The neutral Br vacancy (V_Br) (next to 1 Hg) in tetragonal Br₆Cs₂HgPt [I4/mmm] (supercell size: 30 atoms, reference: pure elements) was studied in PET-OMat-S (machine-learned potential), where its formation energy equals 1.53 eV.
Within MACE-MPA-0 (machine-learned potential), a tetragonal Fe₂Ir₃Zn(101) slab [P4/mmm] (7.8 Å slab) is found to have a surface energy of 2.22 J/m2.
The (110) surface of PdCuZnAl [P4mm] (12.9 Å film) was studied in DFT-HSE06 (remark: doubtful: it includes the strain energy of another functional's geometry), where its surface energy equals 1.21 J/m2.
A substitutional Si impurity at the Al site (Si_Al) (5-fold site) in orthorhombic Al₂CaZn₂ [Cmme] (1 of 12 replaced) was studied in DFT-HSE06, where its substitution energy equals -0.34 eV.
Within DFT-HSE06, a neutral Ca-on-Ga antisite in BaCaPt2Ga2 [P-3m1] (24-atom cell, from the pure elements) (remark: doubtful: it includes the strain energy of another functional's geometry) is found to have a formation energy of 1.11 eV.
orthorhombic CoFeNi₃ [Cmcm] was studied in DFT-r2SCAN, where its net magnetic moment equals 1.38 μB/atom.
Within DFT-r2SCAN, a substitutional Mn impurity at the Nb site (Mn_Nb) in tetragonal HfMo₃Nb₂ [P4/mmm] (1 of 8 replaced) is found to have a lattice constant a of 3.216 Å, a lattice constant c of 9.772 Å, a mean distance from the doped site to its 8 nearest neighbours of 2.716 Å and a change in volume per atom of -1.691 %.
trigonal CCr₂Hf₄N₅ [P-3m1] was studied in DFT (LDA), where its density of states within about 0.4 eV of the Fermi level equals 0.357 states/eV per atom, its spin polarisation near the Fermi level equals 11.34 % and its largest spin moment on one atom equals 2.141 μB.
Within DFT-HSE06, a substitutional Se impurity at the S site (Se_S) (site 1 of 3) in monoclinic ordered GeSb₂S₁.₅Te₂.₅ [Cm] (1 of 9 replaced) (remark: doubtful: it includes the strain energy of another functional's geometry) is found to have a substitution energy of -0.13 eV.
A neutral S vacancy (site 3 of 3) in TiSn3S6Se2 [P-3m1] (36-atom cell, from the pure elements) was studied in DFT-r2SCAN (remark: doubtful: it includes the strain energy of another functional's geometry), where its formation energy equals 1.37 eV.
Within rVV10, an orthorhombic C₂MoU(001) slab [Pnma] (16.5 Å slab) (remark: doubtful: it includes the strain energy of another functional's geometry) is found to have a surface energy of 3.17 J/m2.
Within DFT-r2SCAN, a substitutional Sb impurity at the Te site (Sb_Te) in a sheet of ordered MoS₀.₅SeTe₀.₅ (dopant: Sb, 25%) (remark: doubtful) is found to have an electron affinity of 5.23 eV.
Within PBEsol+SOC, an orthorhombic AgCoF₄(010) slab [Cmmm] (3.6 Å slab) (remark: not the ground state) is found to have a largest spin moment on one atom of 3.010 μB and a largest orbital moment on one atom, in size of 0.118 μB.
Ta3WMo4Ru4Pt4 [Immm] was studied in DFT-HSE06, where its calculated band gap equals 0.00 eV.
A neutral H interstitial in IrCo6Ni [P-6m2] (24-atom cell) was studied in PBEsol+DMFT, where its largest lasting moment of a d shell in the paramagnet equals 0.683 μB and its largest instantaneous moment of a d shell equals 1.595 μB.
Within DFT-HSE06, the (010) surface of KLiO [Cmce] (9.5 Å film) is found to have a calculated smallest direct gap of 2.905 eV.
monoclinic Cu₂GeNiO₅ [C2/m] was studied in DFT-r2SCAN, where its largest spin moment on one atom equals 1.695 μB.
Within optPBE-vdW, Co9B2Ge4 [I-42m] is found to have a density of states within about 0.4 eV of the Fermi level of 0.870 states/eV per atom, a spin polarisation near the Fermi level of -23.29 % and a largest spin moment on one atom of 0.547 μB.
Within DFT-r2SCAN, a (10-10) film of MoPd₅ (film thickness ca. 8 Å, Miller–Bravais indices {11-20} in the hexagonal parent, Pt substitution at the outermost Pd positions) is found to have a work function of 5.29 eV.
Within DFT-HSE06, a tetragonal GaNaO₂(110) slab [I-42d] (3.7 Å slab) is found to have a surface energy of 0.70 J/m2.
The neutral Se vacancy (V_Se) (site 3 of 3) in monoclinic ordered GaSe₀.₅S₀.₅ [Cm] (supercell of 36 atoms) was studied in SOGGA11-X, where its calculated widest gap near the Fermi level equals 2.908 eV and its calculated gap between filled and empty levels equals 2.908 eV.
a hexagonal Ag₂AlBa(10-10) slab [P6₃/mmc] (11.9 Å slab) was studied in DFT-PBEsol, where its density of states within about 0.2 eV of the Fermi level equals 0.665 states/eV per atom.
Within DFT-r2SCAN, Sr2Cu4GaSn3 [P-4m2] is found to have a density of states within about 0.4 eV of the Fermi level of 0.405 states/eV per atom.
tetragonal As₂Pd₇Sb₂Zn [I4/mmm] was studied in DFT-HSE06, where its density of states within about 0.4 eV of the Fermi level equals 0.337 states/eV per atom.
tetragonal N₅Ti₄ [I4/m] was studied in optB88-vdW, where its density of states within about 0.2 eV of the Fermi level equals 0.239 states/eV per atom.
Zn substituting for Al in K2H2AlOF5 [Cmcm] (1 in 4) was studied in DFT-HSE06, where its lattice constant a equals 9.517 Å, its lattice constant b equals 7.981 Å, its lattice constant c equals 7.711 Å, its mean distance from the doped site to its 6 nearest neighbours equals 1.940 Å and its change in volume per atom equals 0.603 %.
a trigonal Co₃Ni₂Rh(11-20) slab [P3m1] (3.8 Å slab) was studied in SevenNet-l3i5 (machine-learned potential), where its surface energy equals 2.23 J/m2.
Within rVV10, a sheet of tetragonal Ni₅Se₂Sn [I4/mmm] (2-layer stack) is found to have a cleavage energy of 0.57 J/m2.
The neutral S vacancy (V_S) (site 3 of 5) in a sheet of PtS₅SeSn₂ (supercell size: 27 atoms, reference: pure elements) was studied in optB88-vdW (remark: doubtful: it includes the strain energy of another functional's geometry), where its formation energy equals 2.05 eV.
Within DFT-HSE06, a tetragonal ordered In₀.₂Al₀.₈P₀.₂Sb₀.₈(100) slab [I-4] (9.6 Å slab) is found to have an ionization energy of 5.26 eV.
The neutral Al vacancy (V_Al) in tetragonal Al₂CoTi [P4/mmm] (supercell size: 32 atoms, reference: pure elements) was studied in DFT-PBEsol, where its formation energy equals 3.35 eV.
Within BLYP, a substitutional Pb impurity at the Sn site (Pb_Sn) in trigonal HgS₂Sn [P-3m1] (1 of 9 replaced) is found to have a calculated widest gap near the Fermi level of 0.429 eV and a calculated gap between filled and empty levels of 0.059 eV.